We ran BEEF-vdW on Ti8Fe3CoIn4 (space group No. 1) (remark: doubtful: it includes the strain energy of another functional's geometry) and found that its energy of mixing from Ti2CoIn and Ti2FeIn in the C2/m structure is 2.275 meV/atom.